## Li2AgBiCl6 [R3], neutral Bi-on-Li antisite (site 2 of 2), 30-atom cell
RS-DDH results
calculated widest gap near the Fermi level: 3.752 eV
calculated gap between filled and empty levels: 3.752 eV

## ordered HfPtSe2.5Te1.5 [No. 6], Sb_{Se} (site 3 of 5), 1 in 10
r²SCAN+D3(BJ) results
lattice constant a: 6.304 Å
lattice constant b: 3.789 Å
lattice constant c: 12.53 Å
mean distance from the doped site to its 3 nearest neighbours: 2.846 Å
change in volume per atom: -0.645 %

## NaN3 [R-3m], O substituting for N (4-fold site), 1 in 39
PBEsol results
net spin moment of the cell: 1 μB
largest spin moment on one atom: 0.235 μB

## CaSeO3 [No. 14], P_{O} (site 2 of 3), 1 in 24
DSH results
calculated gap between filled and empty levels: 3.643 eV
net spin moment of the cell: 1 μB
largest spin moment on one atom: 0.411 μB

## Pt4Pd4Zn [I4/mmm], (110) surface, 5.8 Å film
LDA results
work function: 5.5 eV

## baddeleyite-type TiO2(010) surface, 4.9 Å film
PBEsol results
mean distance to the nearest neighbour: 1.807 Å
distance between the film's outermost nuclei: 4.381 Å
shortest distance between two atoms: 1.779 Å

## intermetallic Co2PtNi3(0001) surface [No. 166], 18.5 Å film
r²SCAN results
magnetic moment: 1.1 μB per atom

## ordered Sc0.2In0.8N [No. 8], neutral V_{N} (site 2 of 5), 30-atom cell
r²SCAN+rVV10 results
net spin moment of the cell: 0.954 μB
largest spin moment on one atom: 0.076 μB